When antisite Pd on the Cd sublattice in CdPdF₆ (R3̄) (growth conditions giving the lowest defect formation energy) is calculated with r²SCAN with HSE06 band edges (remark: further charges may be stable), the formation energy with the Fermi level at midgap is -0.01 eV.
When a Eu-for-La substitution in La₂ScAlO₆ (P2₁/c) is calculated with r²SCAN with HSE06 band edges, the 0–0 transition energy for hole capture starting from charge state -1 is 3.00 eV, the relaxation energy for hole capture in charge state -1 is 0.72 eV, the mean phonon energy ħω for hole capture at q = -1 is 55 meV, the lower bound on the electron–phonon coupling strength (Huang–Rhys S) for hole capture at defect charge -1 is 13.2, the classical nonradiative hole-trapping barrier (defect charge -1 before capture) is 1.79 eV and the emission peak energy for radiative hole capture in charge state -1 is 2.28 eV.